First-principles data

| formula | case | theory | remark | E(heaped or upright) − E(flat-lying) [eV] |
|---|---|---|---|---|
| a 6-atom Zn cluster on Mo(110), with half a layer of O in threefold hollows (2×1) | unreacted with the surface | DFT (PBEsol) | the same calculation in r2SCAN+rVV10 missed its lab check; a larger cell may hold a lower, longer shape; the flat form isn't level | 0.22 |
| cluster of 4 Ru atoms on α-cristobalite SiO2(101) terminated by 2.4 OSi(CH3)3 and 2.4 OH groups per square nanometer | unreacted with the surface | r2SCAN+rVV10 | this method missed its lab check; may include a change of the surface itself; an atom lies within the surface; the flat form isn't level | 0.07 |
| 2-atom Sb nanocluster on a single-layer 1T-HfS2 nanosheet | unreacted with the surface | r2SCAN+rVV10 | this method missed its lab check | 0.08 |
| a 4-atom In cluster on bare RuAl(110) | unreacted with the surface | DFT (PBEsol) | the same calculation in r2SCAN+rVV10 missed its lab check; a larger cell may hold a lower, longer shape | 0.80 |